With r2SCAN, we obtain for YFe2Rh3Sb3 in Imm2 a density of 8.11 g/cm³, an energy above competing phases of 143 meV/atom, a cohesive energy of 4.63 eV/atom and a states at Fermi level of 0.29 per eV per atom.

Calculations on Tl₃CsF₄ in P6₃mc with r2SCAN yield a density of 6.41 g/cm³, an energy above competing phases of 27 meV/atom and a cohesive energy of 3.41 eV/atom.

Calculations on CoMn₂Lu₃Si₃ in P4/nmm with r2SCAN yield a density of 8.28 g/cm³, a cohesive energy of 4.90 eV/atom and a states at Fermi level of 0.56 per eV per atom.

Calculations on Na₂As₂Se₃S in P1 with r2SCAN yield a density of 3.82 g/cm³, an energy above competing phases of 22 meV/atom and a cohesive energy of 2.96 eV/atom.